* 2-atom Sn cluster on α-SiO2(101) (cristobalite) with a surface F density of 4.9 nm⁻², minimum-energy configuration found, non-reacted with the surface: r²SCAN+rVV10 (remark: this method missed its lab check; the flat form isn't level) per-atom dissociation energy of the supported cluster into isolated adatoms 1.13 eV, energy to remove one atom from the cluster as an isolated adatom 2.25 eV, binding energy per atom relative to free atoms (positive = bound) 1.42 eV
* Al_6/Si(100)-p(2×2), clean, asymmetric dimers, minimum-energy configuration found, non-reacted with the surface: r²SCAN+rVV10 (remark: this method missed its lab check; the flat form isn't level) per-atom dissociation energy of the supported cluster into isolated adatoms 0.46 eV, energy to remove one atom from the cluster as an isolated adatom -0.25 eV, formation energy per atom with respect to bulk metal 0.00 eV, binding energy per atom relative to free atoms (positive = bound) 3.74 eV, fragmentation energy into adsorbed clusters of 4 and 2 atoms -0.33 eV, fragmentation energy into adsorbed clusters of 3 and 3 atoms -0.98 eV
* a 5-atom Ni cluster on TiN(111), with a full layer of NH in the places of the next N, lowest form found, unreacted with the surface: r²SCAN+rVV10 (remark: this method missed its lab check; a larger cell may hold a lower, longer shape; rests on an intact structure that is metastable against reacting with the surface; an idealized termination) per-atom dissociation energy of the supported cluster into isolated adatoms 0.03 eV, energy to remove one atom from the cluster as an isolated adatom -0.87 eV, formation energy per atom with respect to bulk metal 1.85 eV, binding energy per atom relative to free atoms (positive = bound) 3.00 eV, fragmentation energy into adsorbed clusters of 3 and 2 atoms -0.21 eV